Crystal & Symmetry & System & Method & Minimum Ta–Ta nearest-neighbor distance [angstrom] & Shortest Ta–Sc distance [angstrom] & Shortest Ta–Al distance [angstrom] & Minimum Sc–Sc nearest-neighbor distance [angstrom] & Shortest Sc–Al distance [angstrom] & Minimum Al–Al nearest-neighbor distance [angstrom] \\
\hline
scandium trialuminide (Al3Sc) & Pm-3m & randomly distributed Ta_Sc substitutional defects, c = 2.9/100 per lattice site, or 12% relative to Sc sites only & PBEsol & 4.09 & 3.99 & 2.80 & 4.01 & 2.85 & 2.78 \\